Crystal, Space group, Theory, Energy above competing phases [meV/atom], States at Fermi level [per eV per atom]
TiMo4Ga2 intermetallic, Pm, r²SCAN, 3, 0.43